Simulation summary

Within GFN1-xTB (tight binding), trigonal ordered Si₀.₅Ge₀.₅ in P3m1 is found to have a frequency of the lowest Γ-point optical mode (negative values denote imaginary frequencies) of 56.98 cm^-1.
Within SevenNet-0+D3(BJ) (machine-learned potential), trigonal Al₄TeSe₂S in P3m1 is found to have a frequency of the lowest Γ-point optical mode (negative values denote imaginary frequencies) of 21.94 cm^-1.
Sr2CaMoO6 in Fm-3m (at 3 GPa) was studied in DFT (PBE), where its frequency of the lowest Γ-point optical mode (negative values denote imaginary frequencies) equals -186.1 cm^-1.
hcp Y in P63/mmc (+2.4% biaxial strain in the (0001) plane, other dimensions held) was studied in PET-OMat-S (machine-learned potential), where its frequency of the lowest Γ-point optical mode (negative values denote imaginary frequencies) equals 83.20 cm^-1.
rhombohedral indium gallium aluminum oxide (In₂GaAlO₆) in R3 was studied in PBE+D3, where its frequency of the lowest Γ-point optical mode (negative values denote imaginary frequencies) equals 134.2 cm^-1.
MgYLuO4 in I4mm was studied in DFT (PBEsol), where its frequency of the lowest Γ-point optical mode (negative values denote imaginary frequencies) equals -134.4 cm^-1 and its orientationally averaged electronic relative permittivity εr,∞ equals 4.547.
Within PET-MAD-S 1.6 (machine-learned potential), monoclinic LiScN₂I₂ in P2₁/c is found to have a frequency of the lowest Γ-point optical mode (negative values denote imaginary frequencies) of -114.3 cm^-1.
trigonal calcium zinc phosphide (CaZn₂P₂) in P3̄m1 (-1% [0001] uniaxial strain) was studied in DFT (PBEsol), where its frequency of the lowest Γ-point optical mode (negative values denote imaginary frequencies) equals 93.03 cm^-1.
trigonal Se in P3₁21 (under biaxial strain of +3% in the (0001) plane, other dimensions fixed) was studied in PBE+D3(BJ), where its frequency of the lowest Γ-point optical mode (negative values denote imaginary frequencies) equals 113.1 cm^-1.
MoSi2-type HfPd₂ was studied in WC, where its frequency of the lowest Γ-point optical mode (negative values denote imaginary frequencies) equals 136.4 cm^-1.
hexagonal zirconium nitride (ZrN) in P6₃/mmc (+0.5% [0001] uniaxial strain) was studied in SevenNet-0 (machine-learned potential), where its frequency of the lowest Γ-point optical mode (negative values denote imaginary frequencies) equals 84.79 cm^-1.
Within DFT (PBE), BC8 Si is found to have a frequency of the lowest Γ-point optical mode (negative values denote imaginary frequencies) of 155.1 cm^-1.